Relaxed structures from a DFT study of the gas-phase protolysis SiH(CH3)2(NH2) + NH3 → SiH(CH3)(NH2)2 + CH4

They can include metastable forms and fragments. Learned potentials proposed many of the starting structures.

A free molecule (2 C, 9 H, 1 N and 1 Si atoms, singlet), relaxed in ωB97X-D3(BJ):
13
pbc="F F F"
C -1.699 0.162 0.054
H -2.091 0.343 1.067
H -2.227 0.844 -0.633
H -1.946 -0.872 -0.235
Si 0.146 0.443 -0.002
H 0.41 1.831 0.499
C 1.074 -0.744 1.099
H 0.855 -1.787 0.822
H 2.163 -0.591 1.022
H 0.793 -0.599 2.154
N 0.675 0.187 -1.63
H 1.664 0.15 -1.83
H 0.182 0.634 -2.388

A free molecule (1 C, 8 H, 2 N and 1 Si atoms, singlet), relaxed in ωB97X-D3(BJ):
12
pbc="F F F"
C 0.222 1.383 0.728
H 0.458 2.243 0.079
H 1.127 1.13 1.303
H -0.557 1.705 1.438
Si -0.369 -0.08 -0.272
H -1.663 0.292 -0.922
N 0.921 -0.471 -1.339
H 1.536 0.244 -1.692
H 0.845 -1.248 -1.978
N -0.756 -1.508 0.599
H -1.696 -1.689 0.912
H -0.068 -2.002 1.145
